DFT results

Crystal; Symmetry; Case; Functional; Remark; Result
orthorhombic HfZr2Tl6Ga3; No. 69; -; PBEsol; -; formation enthalpy -0.06 eV/atom
hexagonal CsRbNaAs; No. 186; -; MACE-MPA-0 (machine-learned potential); -; formation enthalpy -0.32 eV/atom
tetragonal Mg2TiO4; No. 91; Bi_Mg (6-fold site), 1 in 8; r²SCAN; -; "lattice parameter along the a axis 6.089 angstrom; length of lattice vector c 8.564 angstrom; mean dopant-site bond length (CN = 6) 2.313 angstrom; per-atom volume change ΔV/V_0 5.978 %"
CuAuAgIn2; P3m1; -; PBEsol; doubtful; DOS within ~0.4 eV of E_F 0.251 states/eV per atom